Calculated properties

Task: estimate the HSE06-D3(BJ)//r2SCAN+rVV10 result for the reaction Fe* + 3 F* + 2 SiCl4(g) → Fe vacancy + FeFCl2(g) + 2 SiFCl3(g) at a top Fe atom (originally bonded to 5 F) on FeF<sub>3</sub>(01-12), fivefold site (1.33 nm² slab cell) (remark: r2SCAN+rVV10 missed its lab check on which materials etch).
Answer: overall reaction energy per atom removed 2.82 eV